DFT results

H-terminated Si(110) (one H per top Si atom) with 9.6 H per nm² replaced by Cl, removal of one surface atom as SiCl4(g), lateral cell area of 1.25 nm² by HSE06//r2SCAN+rVV10 (remark: not checked against measurements; an upper bound) => lowest-energy removal cost among the sites examined, any ligands taken off the surface 2.42 eV